r2SCAN predicts that Li₃S₈VZn₄ [No. 81] has a ρ of 3.07 g/cc, a signed distance to the hull of all other phases (positive above) of 53 meV per atom and an E_coh per atom of 3.50 eV per atom.
r2SCAN gives Hf₂N₄SrTi [No. 166] a ρ of 9.26 g/cc, an E_coh per atom of 6.52 eV per atom and a density of states at the Fermi energy of 0.243 per eV per atom.
r2SCAN predicts that Mg2Ni3Cu [R-3m] has a ρ of 6.10 g/cc, an E_coh per atom of 3.68 eV per atom and a density of states at the Fermi energy of 0.713 per eV per atom.
r2SCAN predicts that Hf₅Pd₃ [No. 193] has a ρ of 13.01 g/cc, a signed distance to the hull of all other phases (positive above) of 120 meV per atom, an E_coh per atom of 5.95 eV per atom and a density of states at the Fermi energy of 1.04 per eV per atom.
r²SCAN+rVV10 gives IO₇SeTl [No. 2] a ρ of 5.91 g/cc, a signed distance to the hull of all other phases (positive above) of 17 meV per atom and an E_coh per atom of 3.23 eV per atom.
r²SCAN+rVV10 predicts that AgAlSSe [No. 33] has a ρ of 4.53 g/cc, a signed distance to the hull of all other phases (positive above) of 9 meV per atom and an E_coh per atom of 3.96 eV per atom.
r²SCAN+rVV10 predicts that Bi₈CsK₄W₅₂Zr₈ [No. 123] has a ρ of 12.08 g/cc, a signed distance to the hull of all other phases (positive above) of 105 meV per atom, an E_coh per atom of 7.02 eV per atom and a density of states at the Fermi energy of 0.38 per eV per atom.
r²SCAN+rVV10 gives diindium pentatelluride [No. 12] a ρ of 5.94 g/cc and an E_coh per atom of 2.85 eV per atom.
r²SCAN+rVV10 predicts that As₃Ba₄InTe [No. 65] has a ρ of 5.17 g/cc, a signed distance to the hull of all other phases (positive above) of 76 meV per atom and an E_coh per atom of 3.93 eV per atom.
r²SCAN+rVV10 predicts that K₂S₅SbV [No. 62] has a ρ of 2.79 g/cc, a signed distance to the hull of all other phases (positive above) of 1 meV per atom and an E_coh per atom of 3.81 eV per atom.
r²SCAN+rVV10 predicts that Al₂InN₃ [No. 186] has a ρ of 4.87 g/cc and an E_coh per atom of 5.14 eV per atom.
r2SCAN gives Mn₂Si₂Y [No. 139] a ρ of 5.36 g/cc, a signed distance to the hull of all other phases (positive above) of -49 meV per atom, an E_coh per atom of 4.61 eV per atom and a density of states at the Fermi energy of 0.38 per eV per atom. Experiment gives it a density of 5.18 g/cm³ (ThCr2Si2 type, powder, 293 K, from lattice constants, neutron diffraction).
r²SCAN+rVV10 predicts that BLa₃₂Te₂₃ [No. 82] has a ρ of 7.01 g/cc, a signed distance to the hull of all other phases (positive above) of 48 meV per atom, an E_coh per atom of 5.04 eV per atom and a density of states at the Fermi energy of 0.46 per eV per atom.
r2SCAN predicts that N₂Ti₃ [No. 70] has a ρ of 5.06 g/cc, a signed distance to the hull of all other phases (positive above) of 3 meV per atom, an E_coh per atom of 6.39 eV per atom and a density of states at the Fermi energy of 0.49 per eV per atom.
r²SCAN+rVV10 gives ordered Cd₀.₂Zn₀.₈S [No. 82] a ρ of 4.36 g/cc, a signed distance to the hull of all other phases (positive above) of 6 meV per atom and an E_coh per atom of 3.26 eV per atom.
r²SCAN+rVV10 gives Co₂Ga₄Ni₅Sb₄ [No. 12] a ρ of 8.45 g/cc, a signed distance to the hull of all other phases (positive above) of 79 meV per atom, an E_coh per atom of 4.08 eV per atom and a density of states at the Fermi energy of 0.39 per eV per atom.